First-principles data

Task: estimate the DFT-HSE06 result for kalistrontite (potassium strontium sulfate).
Answer: calculated least direct gap 8.05 eV